First-principles data

crystal; functional; remark; TS C···O distance (bond cleavage) [Å]; imaginary frequency of the transition state (magnitude, rigid slab) [cm⁻¹]; q_ads(TS), net Bader charge [e]; zero-point energy correction to the forward activation energy [eV]
HCO(a) → CH(a) + O(a) on Ti5Si3(0001)-Si/Ti; rev-vdW-DF2; the program warned about an electronic state; 1.84; 432; -2.00; -0.06